When AgTlSiSe4 [I-4] is calculated with PET-MAD-S 1.6 (machine-learned potential), the lowest optical-branch frequency at the BZ center (negative for an imaginary mode) is 40.39 cm⁻¹.